DFT results

Calculations on P-4m2 Si3Ge with 1.9×10²⁰ Sb atoms/cm³ occupying 1.56% of the Ge positions (ordered alloy host, periodically repeated neutral impurities of -42m point symmetry, r2SCAN lattice of the dopant-free host) with r2SCAN meta-GGA (remark: not checked against measurements) yield a mean nearest-neighbor distance of Sb of 2.568 Å, a displacement of Sb from the lattice site of 0.00 Å and a mean nearest-neighbor distance of the replaced atom in the undoped host of 2.396 Å.